Pmn21 Cu2ZnSiS4(110) on Fm-3m SnF3(100) by r2SCAN+rVV10 -> separation work 0.30 J/m², minimum atom–atom distance between film and substrate 2.05 Å, interface dipole -0.10 eV